First-principles data

[PBEsol] SnSi3C2Ge2 (Pmm2), +1.6% biaxial strain in the (001) plane: volume = 16.7 Å³ per atom
[PBEsol] VGe3 (Pm-3n), uniaxially strained by +1.5% along [111]: net magnetic moment = 0.38 μB per atom
[PBEsol] lanthanum lutetium oxide (P3m1), uniaxially strained by +2% along [0001]: volume = 14.4 Å³ per atom
[SCAN] V6GaSn (Pm-3), ferromagnetic (111) planes stacked antiferromagnetically (remark: doubtful: it includes the strain energy of another functional's geometry): energy relative to the ferromagnetic start = 2.62 meV per V atom
[PBE] LaScO3 (P3m1): mean electron effective mass = 1.06 electron masses
[PBE] Ba2TiTaO6 (P4/mmm), +2% biaxial strain in the (001) plane: volume = 14.0 Å³ per atom
[PBE+D3(BJ)] wurtzite zinc telluride (P63mc), (0001) plane strained biaxially by +3%, remaining dimensions unchanged: energy relative to the unstrained cell = 14.99 meV/atom, mean in-plane stress, positive in tension = 3.157 GPa
[HSE06] tin monosulfide, two-dimensional crystal: electron affinity = 2.85 eV